Calculated properties

Formula; Space group; Functional; Remark; Formation energy [eV per atom]
MgNa2Si2O6; R-3; PBE+D4; doubtful: it includes the strain energy of another functional's geometry; -2.40